Computed values

[PET-OMat-S (machine-learned potential)] Ta₂V₃N₅ in P6̄m2: elastic stiffness c44 = 197.5 GPa, Poisson's ratio ν_H in the Hill approximation = 0.218, speed of sound (longitudinal, polycrystalline) = 7.958 km s⁻¹, polycrystalline transverse sound velocity = 4.778 km s⁻¹, Debye temperature (elastic) = 740.2 K
[PBEsol] Ag2HgSnTe4 in I-42m: elastic stiffness c44 = 19.47 GPa, Poisson's ratio ν_H in the Hill approximation = 0.367, speed of sound (longitudinal, polycrystalline) = 3.078 km s⁻¹, polycrystalline transverse sound velocity = 1.412 km s⁻¹, Debye temperature (elastic) = 147.9 K
[r2SCAN] Bi₂Ir in Fm3̄m: elastic stiffness c44 = 25.01 GPa, Poisson's ratio ν_H in the Hill approximation = 0.357, speed of sound (longitudinal, polycrystalline) = 3.389 km s⁻¹, polycrystalline transverse sound velocity = 1.598 km s⁻¹, Debye temperature (elastic) = 182.9 K
[PBEsol] Y₃TiRu₄ in P4/mmm: elastic stiffness c44 = 40.69 GPa, Poisson's ratio ν_H in the Hill approximation = 0.333, speed of sound (longitudinal, polycrystalline) = 5.038 km s⁻¹, polycrystalline transverse sound velocity = 2.519 km s⁻¹, Debye temperature (elastic) = 323.4 K
[HSE06] Mg₂LaAg in F4̄3m: elastic stiffness c44 = 23.94 GPa, Poisson's ratio ν_H in the Hill approximation = 0.312, speed of sound (longitudinal, polycrystalline) = 3.831 km s⁻¹, polycrystalline transverse sound velocity = 2.004 km s⁻¹, Debye temperature (elastic) = 229.1 K
[PET-OMat-S (machine-learned potential)] ordered CdSe₀.₁₂₅Te₀.₈₇₅ in P4̄m2: elastic stiffness c44 = 18.92 GPa, Poisson's ratio ν_H in the Hill approximation = 0.332, speed of sound (longitudinal, polycrystalline) = 3.119 km s⁻¹, polycrystalline transverse sound velocity = 1.564 km s⁻¹, Debye temperature (elastic) = 158.9 K
[PET-MAD-S 1.6 (machine-learned potential)] TaV₃In₂C₂ in P3m1: elastic stiffness c44 = 96.70 GPa, Poisson's ratio ν_H in the Hill approximation = 0.240, speed of sound (longitudinal, polycrystalline) = 5.391 km s⁻¹, polycrystalline transverse sound velocity = 3.154 km s⁻¹, Debye temperature (elastic) = 433.1 K
[EAM (force field)] Pd₄Ag₃Au in R3̄m: elastic stiffness c44 = 34.85 GPa, largest normal-mode wavenumber at the simulation cell's Brillouin-zone center = 207.8 cm⁻¹, E_mix (ref. PdAg and PdAu, both R3̄m) = -1.931 meV per atom, Poisson's ratio ν_H in the Hill approximation = 0.383, speed of sound (longitudinal, polycrystalline) = 4.097 km s⁻¹, polycrystalline transverse sound velocity = 1.787 km s⁻¹
[MACE-MPA-0 (machine-learned potential)] PdAgN₂ in P6₃/mmc: elastic stiffness c44 = 33.86 GPa, Poisson's ratio ν_H in the Hill approximation = 0.359, speed of sound (longitudinal, polycrystalline) = 4.979 km s⁻¹, polycrystalline transverse sound velocity = 2.336 km s⁻¹, Debye temperature (elastic) = 331.5 K
[PET-OMat-S (machine-learned potential)] HfMgAl₂ in P4/mmm: elastic stiffness c44 = 72.70 GPa, Poisson's ratio ν_H in the Hill approximation = 0.208, speed of sound (longitudinal, polycrystalline) = 5.463 km s⁻¹, polycrystalline transverse sound velocity = 3.318 km s⁻¹, Debye temperature (elastic) = 415.1 K
[PET-MAD-S 1.6+D3(BJ) (machine-learned potential)] Ba₂SrS₃ in P3̄m1: elastic stiffness c44 = 38.58 GPa, Poisson's ratio ν_H in the Hill approximation = 0.246, speed of sound (longitudinal, polycrystalline) = 4.643 km s⁻¹, polycrystalline transverse sound velocity = 2.695 km s⁻¹, Debye temperature (elastic) = 284.2 K
[PET-OMat-S (machine-learned potential)] Ta2NiAl3 in R-3m: elastic stiffness c44 = 114.8 GPa, Poisson's ratio ν_H in the Hill approximation = 0.222, speed of sound (longitudinal, polycrystalline) = 5.837 km s⁻¹, polycrystalline transverse sound velocity = 3.489 km s⁻¹, Debye temperature (elastic) = 468.3 K